mTASK gives Ag3AlGa2Se6 (P31m) a CBM effective mass of 0.31 m_0.
vdW-DF2 gives Sc3GaAl2N6 (P-3m1) a CBM effective mass of 0.50 m_0.
DFT-r2SCAN gives Ba2BiI (R-3m, rhombohedral) a CBM effective mass of 0.40 m_0.
DFT-PBEsol predicts that Mg4SnSiO8 (F-43m) has a CBM effective mass of 0.33 m_0.
DFT-r2SCAN gives HfSn2S5Se (Cm) a CBM effective mass of 0.82 m_0.
WC predicts that BeZn3S4 (P-43m, cubic) has a CBM effective mass of 0.21 m_0.
DFT-r2SCAN gives CaInLiS3 (C2/m) a CBM effective mass of 0.94 m_0.
DFT-r2SCAN gives SrBe2P2 (P-3m1, trigonal) a CBM effective mass of 0.41 m_0.